DFT results

formula  space group  case  functional  result
Sc4Fe2InAl  Pmmm  +2.4% biaxial strain in the (010) plane  MACE-MPA-0 (machine-learned potential)  E_strained − E_unstrained 9.635 meV atom⁻¹; average in-plane normal stress (+ tensile, − compressive) 3.404 GPa
As1 Ga2 Sb1  Pmm2  (100)-plane biaxial strain: -1.2%  PBE  E_strained − E_unstrained 2.929 meV atom⁻¹; average in-plane normal stress (+ tensile, − compressive) -1.411 GPa
O4 Si1 Sn1  Cmmm  (001)-plane biaxial strain: +0.75%  PBEsol+D3(BJ)  E_strained − E_unstrained 1.442 meV atom⁻¹; average in-plane normal stress (+ tensile, − compressive) 3.019 GPa
ZrTaNb2N4  P-6m2  +3% uniaxial strain along [0001]  PET-MAD-S 1.6 (machine-learned potential)  E_strained − E_unstrained 15.64 meV atom⁻¹; tension-positive uniaxial stress 15.39 GPa
B4 Co2 Fe1 Ni1  Pm  -1% strain applied along the [010] axis  PET-OMat-S (machine-learned potential)  E_strained − E_unstrained 0.525 meV atom⁻¹; tension-positive uniaxial stress -2.211 GPa
LiSbTe2  P-3m1  -1% uniaxial strain along [0001]  PBEsol  E_strained − E_unstrained 0.375 meV atom⁻¹; tension-positive uniaxial stress -0.410 GPa
Ba2 O6 Sn1 Ti1  Pmm2  (010)-plane biaxial strain: -0.5%  PET-OMat-S (machine-learned potential)  E_strained − E_unstrained 0.512 meV atom⁻¹; average in-plane normal stress (+ tensile, − compressive) -1.164 GPa
W6ZnSiSe6  P-6  +2.25% uniaxial strain along [0001]  PET-MAD-S 1.6 (machine-learned potential)  E_strained − E_unstrained 6.574 meV atom⁻¹; tension-positive uniaxial stress 4.902 GPa